Calculated properties

According to HSE, SrCaIn2Al2TeSe7 in P1 has an energy of mixing from SrCaIn2Al2Te8 and SrCaIn2Al2Se8 in the P422 structure of 7.984 meV/atom.